With r2SCAN+rVV10, we obtain for lone lithium atom on a free-standing one-layer 1H-MoTe2 membrane with one missing Te atom in the top face (where it lands from above, in a periodic sheet of 62 atoms) a HOMO level, with the atom-side vacuum level as zero of -4.65 eV and a LUMO energy relative to the vacuum level on the atom's side of -4.01 eV.
Calculations on a Hf–vacancy defect pair (HfIn–VGa) in GaInO4Zn [P2/m, No. 10] (Ga and Zn ordered in rows, charge -1, spin 1/2, on the In site with 6 O at a mean 2.19 Å, about C1 symmetry, nucleus: In with 6 O at 2.13 to 2.22 Å, 4.87 Å from the atom with the most spin) with DD-PBE0 on HSE06 geometries yield a quadrupolar coupling constant CQ of ¹¹⁵In of 179 MHz and a net unpaired spin inside the atomic Voronoi polyhedron of 0.000 electrons.
With rev-vdW-DF2, we obtain for CH3CC* → CH2CC* + H* on Mo(110) a breaking C-H bond distance at the TS of 1.63 angstrom, a ν_imag of the transition state (magnitude, slab frozen) of 980 cm^-1, a net atomic Bader charges summed over the adsorbate in the transition state of -1.43 e and a zero-point energy contribution to the forward activation barrier of -0.17 eV.
Calculations on MoO2Cl2 adsorbed on a full inhibitor layer of 3-hexyne (bound by hexyne → C6H9* + ½ H2; 3.4 per nm²), less one molecule per cell, on pristine W(110) (1.48 nm² cell, gas at 10 Pa) with transition-state theory on rev-vdW-DF2//r2SCAN+rVV10 (remark: not checked against measurements; with estimated vibrations) yield a base-10 logarithm of the equilibrium fractional coverage of the intact adsorbate at 400 °C, without reactions of 0.0.
Calculations on the bcc Mo(110) / about 10 Å of melt-quenched Ti2ON / bcc Mo(110) junction (the lowest in energy of 3 small samples, listed from the bottom up, close-packed rows parallel) with r2SCAN (remark: a learned potential made the glass) yield a mean Bader charge of the interlayer's Ti atoms of 1.58 e, a mean Bader charge of the interlayer's O atoms of -1.36 e and a mean Bader charge of the interlayer's N atoms of -1.76 e.
Calculations on a C atom (bonded to H, N and C; one of 2 alike) of intact adsorbed pyridine on fluorinated monoclinic HfO2(-111) surface (18.3 F/nm²) (coverage 0.76 per nm²) with HSE06 ΔSCF on r2SCAN+rVV10 geometries (remark: not checked against measurements; the surface is metastable, as it has a lower form; a bond of the surface opens) yield a core-level C 1s binding-energy shift (relative to C bonded to H, N and C in gaseous pyridine) of 0.86 eV.
With r2SCAN + transition-state theory with r2SCAN vibrations, we obtain for NbSi2 [P6222, No. 180] (0.2 at.% excess Si) (remark: this method missed its lab check on diffusion in compounds; a lower path may exist) an activation energy for net-transport (non-tracer) diffusion of whole formula units along the c axis at 300 °C of 3.98 eV, a log10 of the mass-transport (not tracer) diffusion coefficient of whole formula units in cm²/s at 100 °C along the c axis of -57.0, a log10 of the mass-transport (not tracer) diffusion coefficient of whole formula units in cm²/s at 300 °C along the c axis of -38.2, a log10 of the mass-transport (not tracer) diffusion coefficient of whole formula units in cm²/s at 400 °C along the c axis of -33.0, a pre-exponential term of the formula-unit diffusion coefficient for net transport in the c direction (not a tracer diffusivity) of 0.0006 cm²/s and a ΔV* of the net-transport diffusivity of whole formula units (not tracer), along c of 1.13 atomic volumes.
With rev-vdW-DF2, we obtain for a 2-atom Ag cluster on bare AlN(10-10) (lowest form found, unreacted with the surface) (remark: the same calculation in r2SCAN+rVV10 missed its lab check) an Eb/n relative to isolated adatoms (positive = attractive) of 0.61 eV, an energy required to detach a single atom from the cluster onto the bare surface as an isolated adatom of 1.23 eV, an E_form per atom (vs. bulk metal) of 0.71 eV and an Eb/n relative to isolated gas-phase atoms (positive = bound) of 2.05 eV.